Relaxed structures from a DFT study of interstitial H in amorphous SnO2

They can include metastable forms and reference structures, such as a clean host or a free molecule. Learned potentials proposed many of the starting structures, and made any amorphous part.

A periodic cell (HO104Sn52, charge -1), relaxed in HSE06:
157
Lattice="12.7129 0 0 0 12.7129 0 0 0 12.7129" pbc="T T T"
O 3.053 5.047 0.093
O 10.991 7.027 0.214
O 3.303 8.341 0.381
Sn 9.859 0.649 0.549
O 11.065 2.189 0.477
O 8.55 8.436 0.538
Sn 0.977 5.254 0.612
O 0.309 8.624 0.728
Sn 12.324 10.565 0.759
O 8.283 11.669 0.774
Sn 3.501 3.131 0.888
O 1.429 3.305 0.885
O 3.735 11.193 0.911
O 5.858 9.694 1.017
O 8.096 1.542 1.137
Sn 7.802 3.479 1.337
O 5.591 3.282 1.401
O 0.52 0.526 1.489
O 6.475 6.43 1.608
Sn 2.183 12.269 1.598
Sn 12.57 2.398 1.69
Sn 10.013 8.019 1.846
Sn 1.914 8.577 1.901
O 12.19 4.584 1.964
O 9.246 6.082 2.011
O 1.168 10.562 2.118
O 3.247 1.436 2.201
O 1.786 6.444 2.155
O 10.918 9.912 2.166
O 9.657 3.396 2.548
O 9.93 0.073 2.557
Sn 4.839 10.648 2.563
Sn 7.856 12.491 2.589
O 3.47 4.296 2.684
O 5.921 12.321 2.662
O 7.325 4.169 3.128
O 3.527 9.095 3.051
Sn 10.662 5.173 3.15
O 8.47 8.323 3.183
Sn 5.316 3.893 3.334
Sn 7.527 6.426 3.296
O 11.296 7.1 3.27
O 3.274 11.837 3.382
O 0.024 2.437 3.6
O 1.12 8.459 3.749
O 8.604 10.96 3.802
Sn 10.687 11.17 3.832
O 7.788 1.196 4.046
Sn 2.33 5.506 3.965
Sn 3.774 0.865 4.131
O 12.41 12.052 4.128
Sn 9.266 2.589 4.298
O 5.586 5.528 4.331
O 5.733 10.076 4.278
O 5.197 2.258 4.476
O 8.989 5.882 4.566
Sn 7.624 9.422 4.673
O 6.747 7.602 4.822
O 10.703 4.014 4.857
O 0.593 5.839 4.85
Sn 12.399 7.633 4.904
Sn 2.659 8.851 4.947
Sn 12.709 1.083 4.986
O 11.325 9.365 4.992
O 10.552 1.289 5.08
O 3.392 6.968 5.052
O 3.014 4.082 5.19
O 2.147 1.319 5.273
O 5.094 0.002 5.657
Sn 6.643 1.351 5.814
O 7.965 2.987 5.763
O 3.183 10.468 5.823
O 10.193 11.414 5.91
Sn 5.36 6.654 5.971
O 8.896 8.596 6.047
O 0.104 2.818 6.247
Sn 5.077 10.677 6.186
O 1.098 8.539 6.258
Sn 8.923 6.602 6.411
O 11.117 6.776 6.402
O 7.064 10.608 6.378
Sn 2.063 3.051 6.542
O 5.175 8.548 6.738
O 8.092 0.282 6.773
Sn 11.236 3.915 6.783
O 7.099 5.755 6.778
Sn 10.447 9.646 6.785
O 12.269 0.265 6.928
Sn 10.147 0.466 6.872
O 9.474 4.844 7.308
O 6.063 2.502 7.41
O 10.327 2.348 7.599
Sn 7.703 3.895 7.555
O 4.447 5.832 7.588
O 1.775 4.579 7.715
O 2.03 1.831 8.14
O 11.775 8.944 8.085
Sn 7.847 11.352 8.114
Sn 2.527 6.256 8.176
O 3.013 8.241 8.215
Sn 1.144 9.122 8.228
O 4.657 10.713 8.254
Sn 11.448 6.883 8.419
O 9.347 7.363 8.384
O 9.43 10.226 8.367
O 11.887 4.835 8.454
O 1.481 11.098 8.48
O 0.744 7.087 8.569
Sn 0.492 0.507 8.657
Sn 4.963 8.724 8.778
O 9.816 12.696 8.81
O 8.145 2.365 8.909
O 6.893 9.643 8.961
O 6.248 7.178 9.117
O 6.727 12.578 9.144
O 6.876 4.37 9.313
O 4.421 0.97 9.514
Sn 6.124 2.22 9.498
O 11.958 1.909 9.609
Sn 5.274 5.419 9.595
Sn 9.879 1.886 9.682
O 4.466 3.502 9.658
Sn 8.018 8.188 9.752
O 12.188 11.804 9.899
Sn 5.021 11.864 9.871
O 3.372 6.021 9.97
Sn 2.901 2.21 10.169
Sn 12.366 3.797 10.201
O 1.679 0.502 10.266
O 1.014 9.156 10.323
O 11.324 6.82 10.39
O 1.531 3.598 10.504
O 10.294 3.809 10.49
Sn 1.414 11.179 10.554
O 4.245 8.496 10.729
O 3.43 11.049 10.806
Sn 10.467 11.372 10.76
O 8.819 10.259 10.892
O 8.608 6.636 11.018
H 6.52 1.962 11.14
O 9.575 0.613 11.232
O 6.846 8.473 11.458
O 5.923 11.033 11.471
O 5.476 6.012 11.62
Sn 12.479 7.994 11.587
Sn 10.184 5.524 11.746
O 11.457 9.713 11.703
Sn 3.482 6.746 11.828
O 1.318 6.706 11.918
O 3.569 1.993 12.036
O 12.129 4.753 11.971
Sn 4.401 9.883 12.213
Sn 7.219 6.772 12.542
Sn 7.563 10.094 12.512
O 1.202 11.328 12.474
O 8.354 4.73 12.623
O 11.056 11.9 12.69

A periodic cell (HO104Sn52, charge -1), relaxed in r2SCAN:
157
Lattice="12.7129 0 0 0 12.7129 0 0 0 12.7129" pbc="T T T"
O 3.093 5.031 0.052
O 11.15 11.962 0.109
O 11.111 7.051 0.211
O 11.169 2.272 0.439
O 3.369 8.312 0.373
O 8.671 8.474 0.484
Sn 9.956 0.75 0.626
Sn 0.991 5.275 0.575
O 0.369 8.658 0.739
Sn 12.389 10.6 0.847
O 8.437 11.634 0.775
O 3.761 11.16 0.894
Sn 3.604 3.198 0.962
O 5.921 9.691 1.027
O 8.127 1.574 1.098
O 1.528 3.398 1.12
Sn 7.746 3.521 1.332
O 5.664 3.195 1.493
O 6.461 6.658 1.471
Sn 2.249 12.316 1.575
O 0.601 0.615 1.682
Sn 12.595 2.475 1.763
Sn 10.135 8.09 1.792
O 9.345 6.149 1.905
Sn 1.986 8.597 1.894
O 12.213 4.58 2.072
O 1.754 6.464 2.096
O 3.282 1.511 2.239
O 10.974 9.963 2.238
O 1.246 10.596 2.165
O 9.53 3.5 2.488
Sn 7.878 12.434 2.513
O 3.767 4.64 2.644
Sn 4.856 10.65 2.556
O 5.952 12.302 2.571
O 9.952 0.261 2.664
O 7.207 4.547 3.031
Sn 7.664 6.584 3.055
O 8.532 8.44 3.138
O 3.6 9.058 3.061
Sn 10.645 5.212 3.222
O 11.331 7.16 3.233
O 3.316 11.86 3.358
Sn 5.379 3.909 3.493
O 11.91 2.116 3.555
O 1.176 8.476 3.746
O 8.627 10.983 3.849
O 7.88 1.101 3.934
Sn 2.22 5.455 3.865
Sn 9.63 2.261 4.026
Sn 10.682 11.095 3.986
Sn 3.686 0.895 4.184
O 5.739 10.123 4.289
O 12.393 11.966 4.276
O 5.263 2.131 4.359
O 6.49 7.518 4.438
O 9.047 5.992 4.476
O 2.43 3.681 4.637
Sn 7.574 9.398 4.655
O 0.512 5.856 4.772
O 10.658 3.954 4.855
Sn 12.436 7.665 4.882
O 3.436 6.853 4.971
Sn 2.723 8.793 4.963
Sn 12.649 1.028 5.1
O 11.308 9.347 5.058
O 1.991 1.129 5.284
O 5.626 4.742 5.305
O 10.545 1.223 5.4
O 8.034 2.909 5.443
Sn 6.755 1.225 5.615
O 5.085 12.7 5.642
O 3.16 10.463 5.801
Sn 5.346 6.685 5.901
O 8.829 8.572 6.002
O 10.131 11.318 6.104
Sn 5.054 10.714 6.203
O 0.047 2.731 6.324
O 1.15 8.476 6.279
Sn 9.091 6.608 6.377
O 11.179 6.848 6.4
O 7.056 10.591 6.393
Sn 2.167 3.014 6.538
H 3.844 2.682 6.737
O 7.166 6.183 6.734
O 5.187 8.569 6.67
O 8.091 0.261 6.805
Sn 11.045 3.719 6.823
Sn 7.268 4.16 6.776
Sn 10.411 9.516 6.881
O 12.192 0.204 7.116
Sn 10.119 0.366 7.11
O 9.301 4.748 7.139
O 6.176 2.381 7.179
O 1.713 4.774 7.319
O 4.51 5.896 7.605
O 9.973 2.287 7.855
Sn 7.83 11.346 8.145
Sn 2.559 6.237 8.179
O 3.049 8.234 8.207
O 11.82 8.945 8.159
Sn 1.187 9.138 8.247
O 4.577 10.71 8.245
O 1.843 1.959 8.325
O 9.48 7.335 8.341
O 11.806 4.747 8.427
Sn 11.531 6.822 8.435
O 9.248 9.946 8.436
O 1.529 11.108 8.531
O 0.796 7.082 8.662
Sn 0.434 0.577 8.808
O 6.87 4.26 8.757
Sn 4.992 8.704 8.754
O 6.792 9.748 9.047
O 9.571 12.52 8.97
O 6.614 12.653 9.003
O 6.364 7.22 9.108
Sn 6.094 2.2 9.178
Sn 5.417 5.415 9.501
O 4.437 1.01 9.609
O 11.797 1.885 9.716
O 4.587 3.492 9.711
Sn 8.15 8.351 9.688
Sn 9.623 1.955 9.888
O 3.444 5.931 9.938
Sn 5.017 11.848 9.868
O 12.188 11.788 9.949
Sn 2.881 2.25 10.238
Sn 12.305 3.76 10.232
O 7.709 2.188 10.268
O 1.679 0.52 10.399
O 11.388 6.787 10.411
O 1.061 9.168 10.369
O 1.506 3.681 10.543
O 10.232 3.863 10.545
Sn 1.443 11.188 10.597
O 4.273 8.456 10.713
O 3.457 11.024 10.831
O 8.679 6.702 10.938
O 8.843 10.274 10.902
Sn 10.497 11.402 10.899
O 9.668 0.574 11.347
O 6.88 8.519 11.42
O 5.558 5.934 11.522
O 5.961 11.089 11.493
Sn 12.525 8.02 11.587
Sn 10.194 5.572 11.776
Sn 3.53 6.72 11.774
O 11.475 9.743 11.787
O 1.363 6.71 11.873
O 12.126 4.715 12.032
O 3.552 2.036 12.105
Sn 4.473 9.85 12.208
Sn 7.249 6.777 12.413
Sn 7.606 10.092 12.529
O 1.23 11.415 12.524
O 8.312 4.797 12.601

A periodic cell (HO104Sn52, charge -1), relaxed in HSE06:
157
Lattice="12.7129 0 0 0 12.7129 0 0 0 12.7129" pbc="T T T"
O 3.094 5.05 0.07
O 11.091 7.064 0.204
O 11.11 11.964 0.161
O 11.203 2.278 0.445
O 3.356 8.322 0.365
O 8.677 8.504 0.505
Sn 9.942 0.807 0.61
Sn 0.988 5.285 0.59
O 0.368 8.665 0.747
O 8.413 11.653 0.774
Sn 12.387 10.606 0.852
O 3.759 11.167 0.89
O 8.116 1.632 1.031
Sn 3.603 3.207 0.968
O 5.908 9.702 0.997
O 1.532 3.425 1.146
Sn 7.735 3.548 1.322
O 5.654 3.217 1.493
O 6.492 6.694 1.462
Sn 2.255 12.31 1.575
O 0.64 0.636 1.667
Sn 12.613 2.479 1.77
Sn 10.134 8.084 1.802
O 9.346 6.163 1.922
Sn 1.982 8.597 1.894
O 12.198 4.581 2.074
O 1.758 6.465 2.11
O 3.292 1.524 2.239
O 1.246 10.602 2.151
O 10.996 9.94 2.266
O 9.502 3.511 2.498
Sn 4.865 10.648 2.546
Sn 7.908 12.422 2.527
O 9.91 0.378 2.632
O 5.992 12.263 2.562
O 3.773 4.637 2.661
O 7.182 4.574 3.006
Sn 7.665 6.595 3.059
O 3.588 9.078 3.051
Sn 10.625 5.199 3.223
O 8.54 8.442 3.154
O 11.321 7.143 3.26
O 3.339 11.879 3.338
Sn 5.381 3.904 3.497
O 11.925 2.105 3.551
O 1.173 8.485 3.748
O 7.865 1.093 3.936
Sn 2.253 5.465 3.872
O 8.684 10.979 3.858
Sn 9.641 2.215 3.979
Sn 10.721 10.995 4.053
Sn 3.678 0.907 4.177
O 5.761 10.116 4.276
O 12.359 11.979 4.27
O 5.252 2.133 4.361
O 9.04 5.985 4.475
O 6.508 7.519 4.454
O 2.454 3.711 4.67
Sn 7.586 9.398 4.66
O 10.65 3.93 4.842
O 0.566 5.87 4.79
Sn 12.452 7.642 4.891
O 3.459 6.871 4.956
Sn 2.722 8.791 4.953
Sn 12.637 1.031 5.106
O 11.325 9.309 5.108
O 1.972 1.139 5.248
O 5.628 4.752 5.3
O 10.537 1.217 5.394
O 8.009 2.903 5.439
Sn 6.752 1.224 5.615
O 5.099 12.689 5.624
O 3.191 10.449 5.774
Sn 5.356 6.687 5.91
O 8.844 8.558 5.993
O 10.164 11.282 6.14
Sn 5.069 10.708 6.193
O 0.039 2.736 6.315
O 1.165 8.477 6.278
Sn 9.095 6.591 6.369
O 11.182 6.824 6.404
O 7.061 10.565 6.397
Sn 2.155 3.012 6.542
H 3.817 2.622 6.728
O 7.173 6.171 6.727
O 5.179 8.561 6.68
O 8.089 0.228 6.778
Sn 11.03 3.707 6.809
Sn 7.259 4.153 6.766
Sn 10.393 9.481 6.923
O 12.181 0.226 7.126
Sn 10.107 0.356 7.097
O 9.295 4.735 7.121
O 6.179 2.366 7.184
O 1.744 4.748 7.372
O 4.509 5.906 7.611
O 9.981 2.277 7.843
Sn 2.568 6.23 8.197
O 3.046 8.221 8.235
O 11.819 8.912 8.155
O 4.585 10.702 8.236
Sn 7.826 11.343 8.151
O 1.833 1.943 8.323
O 9.484 7.336 8.326
Sn 1.182 9.111 8.252
O 11.786 4.734 8.426
Sn 11.534 6.803 8.433
O 9.221 9.927 8.452
O 1.495 11.066 8.538
O 0.797 7.065 8.639
O 6.842 4.262 8.736
Sn 0.41 0.592 8.822
Sn 4.989 8.704 8.755
O 9.552 12.527 8.947
O 6.789 9.735 9.039
O 6.592 12.634 8.981
O 6.353 7.217 9.107
Sn 6.078 2.203 9.171
Sn 5.412 5.414 9.504
O 4.445 1.01 9.638
O 11.787 1.899 9.71
O 4.582 3.489 9.705
Sn 8.131 8.335 9.668
Sn 9.622 1.954 9.863
Sn 5.004 11.841 9.856
O 3.451 5.937 9.953
O 12.173 11.804 9.97
Sn 2.872 2.241 10.236
O 7.713 2.18 10.213
Sn 12.293 3.763 10.237
O 1.681 0.501 10.377
O 11.396 6.8 10.407
O 1.033 9.158 10.371
O 1.484 3.649 10.531
O 10.233 3.86 10.556
Sn 1.427 11.175 10.59
O 4.295 8.455 10.725
O 3.443 11.014 10.816
O 8.692 6.716 10.936
O 8.854 10.319 10.921
Sn 10.505 11.416 10.95
O 9.707 0.6 11.334
O 6.923 8.525 11.409
O 5.568 5.951 11.516
O 5.944 11.076 11.467
Sn 12.52 8.024 11.603
Sn 10.2 5.585 11.761
Sn 3.534 6.724 11.784
O 11.488 9.758 11.81
O 1.357 6.718 11.9
O 12.128 4.74 12.021
O 3.531 2.072 12.102
Sn 4.462 9.861 12.2
Sn 7.262 6.792 12.405
Sn 7.609 10.105 12.523
O 1.211 11.417 12.513
O 8.325 4.833 12.614
